α-cristobalite SiO2(101) with 4.9 single silanols per nm², etch step (*NH)SiF3 + HCl(g) → *NH2 + SiClF3(g) (HCl breaking the last Si-N back bond), 1.63 nm² cell; rev-vdW-DF2//r2SCAN+rVV10 (remark: r2SCAN+rVV10 missed its lab check on barriers; a higher saddle may lie on the way; the reference surface relaxed to a lower form; the saddle covers only a later part of the step; the saddle covers only part of the step); reverse activation energy relative to the adsorbed products: 0.13 eV
β-Si3N4(0001) surface with 6.0 Cl atoms and 6.0 NH groups per nm², etch step (*N)2(*NH)SiCl + H2O(g) → (*N)2SiCl(OH)···*NH2 (H2O adding across the Si-N back bond (to *NH)), in-plane cell area of 1.50 nm²; RPBE//r2SCAN+rVV10 (remark: r2SCAN+rVV10 missed its lab check on barriers; other bonds change too; the product isn't quite the equation's); reverse activation energy: 1.59 eV
H-Si(111) surface with each top Si atom singly terminated, etch step (*Si)3Si• + IF5(g) → (*Si)3SiF + IF4(g) (the dangling bond taking F from IF5), in-plane cell area of 1.15 nm²; rev-vdW-DF2//r2SCAN+rVV10 (remark: r2SCAN+rVV10 missed its lab check on barriers; a state is metallic, and so sensitive to the k-mesh; semilocal DFT tends to lower or remove radicals' barriers); reverse activation energy relative to the adsorbed products: 2.33 eV; overall activation energy (maximum energy rise from any state to any later state, desorption included): 0.80 eV